With r2SCAN, we obtain for GaBe₂CuS₄ (I4̄) a bulk modulus K of 93 GPa. With PBEsol, we obtain for IrOsW (I4₁/amd) a bulk modulus K of 378 GPa. With r²SCAN+rVV10, we obtain for Cs₈CrO₅N₉F (P1) a bulk modulus K of 16 GPa. With r²SCAN+rVV10, we obtain for ZnHg₉Pd₆Te₂ (P4̄m2) a bulk modulus K of 90 GPa. Calculations on NaCaFe2Te4 (P2/m) with r2SCAN yield a bulk modulus K of 44 GPa. Calculations on Cu₅O₄ (C2/m) with r²SCAN+U yield a bulk modulus K of 128 GPa. Calculations on SiO2 (C2/m) with r²SCAN+U+rVV10 yield a bulk modulus K of 33 GPa. In experiments on SiO2 (amorphous), the bulk modulus is 36.9 GPa. With r²SCAN+U, we obtain for V₃O₅ (Cmcm) a bulk modulus K of 199 GPa. Measurements on V3O5 (phase not stated) find a bulk modulus of 269 GPa (single crystal, isothermal, linear P-V fit to 5.5 GPa, static compression). With r2SCAN, we obtain for VPt3 (Pm-3m) a bulk modulus K of 251 GPa. With r2SCAN, we obtain for Pd₁₇CoSi₉ (Amm2) a bulk modulus K of 188 GPa. Calculations on VAl₂MnS₅ (P2/m) with r2SCAN yield a bulk modulus K of 33 GPa. Calculations on InMn₃Cs₃AsF₉ (C222) with r2SCAN yield a bulk modulus K of 64 GPa. With r2SCAN, we obtain for Na₃VO₄·3H₂O (R3) a bulk modulus K of 47 GPa. Calculations on fct PtCo with r2SCAN yield a bulk modulus K of 230 GPa. Calculations on ZnBe3Mo4N8 (Pm) with PBEsol yield a bulk modulus K of 282 GPa. With r2SCAN, we obtain for Be₁₆Co₃Fe₄V (P4̄3m) a bulk modulus K of 151 GPa. Calculations on SiSeBr₂ (Pna2₁) with r2SCAN yield a bulk modulus K of 6 GPa. With r²SCAN+rVV10, we obtain for LaSbS (P2₁/m) a bulk modulus K of 73 GPa. Calculations on MoWTe₄ (P6̄m2) with r2SCAN yield a bulk modulus K of 28 GPa. Calculations on AuPd₂Na₃Se₄ (Cm) with r2SCAN yield a bulk modulus K of 28 GPa. Calculations on RbFeO2 (P21) with r²SCAN+U yield a bulk modulus K of 35 GPa. Calculations on ThAlSi2 (P-6m2) with r2SCAN yield a bulk modulus K of 88 GPa. With r2SCAN, we obtain for BaAu2SnS4 (Pban) a bulk modulus K of 28 GPa. Calculations on Mn₇Ni₂Mg₁₁Ge₁₀O₄₀ (R3̄m) with r2SCAN yield a bulk modulus K of 179 GPa.